| Compound | Case | Method | Remark | Onset of the O K-edge absorption (where the cross-section reaches 0.25 Mb) [eV] | Centroid of the O K-edge absorption (over 528 to 548 eV) [eV] | Peak energy of the O K-edge absorption (1st of 4 peaks) [eV] | Peak energy of the O K-edge absorption (2nd of 4 peaks) [eV] | Peak energy of the O K-edge absorption (3rd of 4 peaks) [eV] | Peak energy of the O K-edge absorption (4th of 4 peaks) [eV] |
|---|---|---|---|---|---|---|---|---|---|
| low-density a-InGaZnO4 (ρ = 4.75 g/cm³) | O atom (neighbours In at 2.09 Å (which has 5 O), In at 2.12 Å (5 O), In at 2.15 Å (4 O); 2.46 Å from the defect) at an O vacancy (charge 0; the missing O was bonded to 3 In; nearest metals In at 1.7 Å, In at 1.9 Å, In at 2.0 Å, Zn at 3.1 Å and Zn at 3.4 Å), 1 eV smearing, energy calibration from the experimental ZnO peak position | r²SCAN with half a core hole | such values missed their lab check; a learned potential made the glass | 530.16 | 538.07 | 532.0 | 534.6 | 538.8 | 541.0 |